Calculated properties

We ran MS-PBEl on CO<sub>2</sub> (C222<sub>1</sub>) (remark: doubtful) and found that its direction-averaged hole mass m<sub>h</sub> (harmonic mean) is 2.433 mₑ. When Sn<sub>4</sub>PtNiFe<sub>2</sub>Ta<sub>4</sub> (I-4) is calculated with MACE-MPA-0 (machine-learned potential), the min. optical phonon freq. at Γ (imag. as negative) is 80.13 cm⁻¹. We ran PET-OMat-S (machine-learned potential) on Sn<sub>6</sub>Co<sub>5</sub>Au (P-3m1) and found that its min. optical phonon freq. at Γ (imag. as negative) is 53.67 cm⁻¹. When GaZnHf<sub>4</sub>N<sub>2</sub> (P-6m2) is calculated with PET-OMat-S (machine-learned potential), the cell volume per atom is 15.7 Å^3/atom.